Computed values

compound & symmetry & system & functional & remark & result \\
\hline
MgCdZn2O4 & I-4m2 & +3% biaxial strain in the (001) plane, other dimensions held & DFT-r2SCAN & - & energy relative to the unstrained cell 18.93 meV/atom; mean in-plane stress, positive in tension 8.853 GPa \\
AlN & Fm-3m & under +1.2% shear between [110] and [001] & CHGNet 0.3.0 (machine-learned potential) & - & energy relative to the unstrained cell 0.821 meV/atom; shear stress 2.499 GPa \\
K2CdSnS4 & I-42m & under biaxial strain of +0.5% in the (110) plane & DFT (LDA) & - & energy relative to the unstrained cell 0.265 meV/atom; mean in-plane stress, positive in tension 0.358 GPa \\
CrCo2Al & Fm-3m & +2% biaxial strain in the (001) plane, other dimensions held & DFT-HSE06 & doubtful & energy relative to the unstrained cell 6.133 meV/atom; mean in-plane stress, positive in tension -9.313 GPa \\
wurtzite BP & - & -1.2% uniaxial deformation along [0001] & MACE-MPA-0 (machine-learned potential) & - & energy relative to the unstrained cell 1.848 meV/atom; uniaxial stress, positive in tension -4.207 GPa \\
Rb2TeO3 & P321 & under biaxial strain of +1.5% in the (0001) plane & DFT-r2SCAN & - & energy relative to the unstrained cell 1.794 meV/atom; mean in-plane stress, positive in tension 0.827 GPa \\
Sc2AlN3 & I4/mmm & +0.75% uniaxial strain along [001] & DFT-PBEsol & - & energy relative to the unstrained cell 0.566 meV/atom; uniaxial stress, positive in tension 2.457 GPa \\
pyrochlore Lu2Ti2O7 & Fd-3m & -1% uniaxial strain along [001] & DFT-r2SCAN & - & energy relative to the unstrained cell 1.131 meV/atom; uniaxial stress, positive in tension -3.187 GPa \\
fluorite CaF2 & - & +1.5% uniaxial deformation along [110] & WC & - & energy relative to the unstrained cell 0.837 meV/atom; uniaxial stress, positive in tension 1.431 GPa \\
MgZn4O5 & I4/mmm & under biaxial strain of +0.75% in the (100) plane & DFT-PBEsol & - & energy relative to the unstrained cell 0.968 meV/atom; mean in-plane stress, positive in tension 2.353 GPa \\
MgZnO2 & Cmmm & +0.75% biaxial strain in the (001) plane & MS1 & - & energy relative to the unstrained cell 0.763 meV/atom; mean in-plane stress, positive in tension 1.333 GPa \\
CdZn3Se3Te & Cm & -3% uniaxial deformation along [001] & DFT (LDA) & - & energy relative to the unstrained cell 4.367 meV/atom; uniaxial stress, positive in tension -1.866 GPa \\
TaP & I41md & under biaxial strain of +0.8% in the (001) plane & DFT-PBEsol & - & energy relative to the unstrained cell 2.604 meV/atom; mean in-plane stress, positive in tension 3.350 GPa \\
InGaAl2P4 & Cm & under biaxial strain of -3% in the (001) plane & GFN1-xTB (tight binding) & - & energy relative to the unstrained cell 15.66 meV/atom; mean in-plane stress, positive in tension -3.771 GPa \\
AlB2N3 & I-4m2 & biaxially strained by +1% in the (001) plane, cell otherwise fixed & DFT-r2SCAN & - & energy relative to the unstrained cell 2.965 meV/atom; mean in-plane stress, positive in tension 7.026 GPa \\
InS & Pnnm & under biaxial strain of +0.5% in the (001) plane & MACE-MPA-0 (machine-learned potential) & - & energy relative to the unstrained cell 0.357 meV/atom; mean in-plane stress, positive in tension 0.456 GPa \\
ScInAl2N4 & R3m & under biaxial strain of +1% in the (0001) plane & DFT-r2SCAN & - & energy relative to the unstrained cell 3.284 meV/atom; mean in-plane stress, positive in tension 5.396 GPa \\
Sc2InN3 & Immm & +1.6% biaxial strain in the (010) plane & DFT-PBEsol & - & energy relative to the unstrained cell 6.349 meV/atom; mean in-plane stress, positive in tension 5.441 GPa \\
CsBrF6 & R-3m & under biaxial strain of +2.25% in the (11-20) plane & PET-OMat-S+D3(BJ) (machine-learned potential) & - & energy relative to the unstrained cell 1.231 meV/atom; mean in-plane stress, positive in tension 0.440 GPa \\
monoclinic HfO2 & P21/c & biaxially strained by +2% in the (010) plane, cell otherwise fixed & DFT-r2SCAN & - & energy relative to the unstrained cell 11.96 meV/atom; mean in-plane stress, positive in tension 8.722 GPa \\
CsLiZnF6 & P312 & under +1.5% shear between [11-20] and [1-100] & PET-OMat-S (machine-learned potential) & - & energy relative to the unstrained cell 0.128 meV/atom; shear stress 0.155 GPa \\
Li3H3I2ClBr3 & Cm & under biaxial strain of -0.5% in the (001) plane & DFT-PBEsol & - & energy relative to the unstrained cell 0.090 meV/atom; mean in-plane stress, positive in tension -0.121 GPa \\
InAl4SbAs4 & R3m & under biaxial strain of -1% in the (11-20) plane & PET-OMAD-S (machine-learned potential) & - & energy relative to the unstrained cell 1.949 meV/atom; mean in-plane stress, positive in tension -1.227 GPa \\
Ir2RhAl3 & Cmmm & -2% biaxial strain in the (001) plane & SCAN+rVV10 & - & energy relative to the unstrained cell 12.50 meV/atom; mean in-plane stress, positive in tension -6.715 GPa \\